Task: estimate the DFT (r2SCAN) result for the Σ3 (11-1)/(-1-15)[1-10] asymmetric tilt grain boundary in CsCl-type RhAl.
Answer: shortest Al-Al distance 2.67 Å, shortest Al-Rh distance 2.45 Å and shortest Rh-Rh distance 2.71 Å